Computed values

Task: estimate the HSE06 on r2SCAN geometries result for an H atom (neighbours Zn at 1.69 Å (which has 4 O), In at 2.06 Å (5 O); nearest O at 2.23 and 2.48 Å) with the most spin in its sphere at interstitial H (charge 0; as H on metal; nearest metals Zn at 1.7 Å, In at 2.1 Å, In at 2.5 Å, Zn at 2.9 Å and Zn at 3.0 Å) in amorphous ternary oxide containing indium and zinc in a mole ratio of 1 to 2 (remark: a learned potential made the glass; the structure isn't a minimum in HSE06; this form is never the stable one in HSE06).
Answer: isotropic ¹H hyperfine coupling 755 MHz, principal ¹H hyperfine value (smallest in size) 753 MHz, principal ¹H hyperfine value (middle in size) 755 MHz and principal ¹H hyperfine value (largest in size) 757 MHz

Task: estimate the r2SCAN+rVV10//rev-vdW-DF2 result for SiH3SiH2 on Si-terminated CoSi2(111) with 6.3 preadsorbed CH2CHCH2 per nm² (surface cell area 1.12 nm²) (remark: the same calculation in rev-vdW-DF2 missed its lab check on clean surfaces; the surface itself rearranges; the layer rearranges into a higher form than its reference, and a lower one may exist; a bond is so stretched that an adsorbate may be little more than its pieces; the search may have missed a lower arrangement of the layer).
Answer: change in adsorption energy from the clean surface (positive if weaker) 2.53 eV

Q: What does CCSD(T)//ωB97X-D3(BJ) give for the reaction NiHF(g) + e⁻ → NiH⁻(g) + F(g) (remark: not checked against measurements; a ground state's spin is unsure)?
A: The thermochemical threshold energy at 0 K is 3.95 eV.

Task: estimate the HSE06-D3(BJ)//r2SCAN+rVV10 with a ωB97M-V cluster correction result for the etch step (*O)SiF3 + HCl(g) + H2O(g) → *OH + H2O(g) + SiClF3(g) (HCl breaking the last Si-O back bond, with H2O as the proton's relay; once the site has reacted with 1 HF) on hydroxylated α-quartz SiO2(0001) (9.7 geminal silanols/nm²) (1.44 nm² surface cell) (remark: not checked against measurements; a proton is already shared or passed in the adsorbed state).
Answer: co-adsorption energy of both molecules before reaction (negative if bound) -0.85 eV

Task: estimate the ωB97X-D3(BJ) result for gaseous Si2H5(NiPr2) (name: (diisopropylamino)disilane).
Answer: least positive Hirshfeld charge on one CH3 group 0.01 e, most positive Hirshfeld charge on one CH3 group 0.02 e, least positive Hirshfeld charge on one CH group 0.06 e, most positive Hirshfeld charge on one CH group 0.07 e, Hirshfeld charge on the N atom -0.24 e and Hirshfeld charge on the SiH2 group 0.10 e

Task: estimate the transition-state theory on rev-vdW-DF2//r2SCAN+rVV10 result for the reaction MoO2Cl2 → MoO2Cl* + Cl* at a full inhibitor layer of methoxytrimethylsilane (bound by SiMe3(OMe) → SiC4H11O* + ½ H2; 2.6 per nm²) on clean Mo(110) surface (1.54 nm² supercell, gas pressure 10 Pa) (remark: not checked against measurements; an unconfirmed saddle; the product can fall back, so it assumes a further step that takes 1 s; with estimated vibrations).
Answer: log10 of the net rate per site in s⁻¹, ignoring competing reactions (250 °C) 3.1, log10 of the net rate per site in s⁻¹, ignoring competing reactions (400 °C) 2.4 and log10 of the net rate per site in s⁻¹, ignoring competing reactions (550 °C) 2.0

Task: estimate the ωB97M-V/SMD//B3LYP-D4 result for the splitting of the silicon model compound SiH2(OH)-SiH2SiH3 at the Si-Si bond by the F⁻ anion in water (extra explicit waters: 3, etchant: 1 M, mechanism: associative) (remark: this method missed its lab check; the change with temperature is unreliable).
Answer: Gibbs energy barrier at 80 °C (largest rise from the reactants or any minimum reached first) 56.3 kJ/mol and log10 of the Eyring rate per bond in s⁻¹ (80 °C, 1 mol/L of etchant) 4.5

Q: What does r2SCAN+rVV10 give for Sn-doped polar orthorhombic (Pca2_1) HfO2 with Sn on 6.25% of the cation sites and uncompensated vacancies on 1.56% of the O sites (zero stress, single Hf30Sn2O63 SQS, lowest-energy unconstrained switching path found, 32 f.u. reversed) (remark: the saddle is unconfirmed)?
A: The volume per cation site (at the transition state) is 32.87 Å³ and the calculated band gap (at the transition state) is 3.11 eV.